PET-OMat-S+D3(BJ) (machine-learned potential) run on Sn3GeSe8 [P-3m1, trigonal], two-dimensional (2D) nanosheet, 2-layer finished: cleavage energy = 0.4 J m-2
PBE run on Fe6Co6PtNi [P4mm, tetragonal] finished: N(E) within ~0.4 eV of EF = 0.850 states/eV per atom, electron spin polarization in an energy window around EF = -59.62 %, maximum local spin moment = 2.807 Bohr magnetons
SevenNet-l3i5 (machine-learned potential) run on osbornite (titanium nitride), Sn dopant on a Ti site, 1 of 16 replaced finished: energy of substitution = 6.5 eV
rev-vdW-DF2 run on Ir2ZnSi2 [P-3m1, trigonal], (0001) facet, 16.5-Å-thick slab (remark: doubtful: it includes the strain energy of another functional's geometry) finished: surface energy γ = 1.5 J m-2
rev-vdW-DF2 run on SnSb2Te4 [R-3m, rhombohedral], two-dimensional (2D) nanosheet, 2-layer finished: E_vac − E_CBM = 4.5 eV
HSE06+D3(BJ) run on Sr2HfSnO6 [C2/m, monoclinic], F dopant on an O site (3-fold site), 4.17% F substitution finished: calculated max. energy gap near EF = 3.822 eV, calculated energy gap between occupied and unoccupied states = 0.000 eV
r2SCAN+rVV10 run on NaLiTaNbO6 [R3, rhombohedral] (remark: doubtful) finished: direction-averaged hole mass mh (harmonic mean) = 2.320 m_e
PBEsol run on bismuth arsenide (BiAs), (100)-oriented slab, thickness ≈ 11 Å finished: work function = 4.3 eV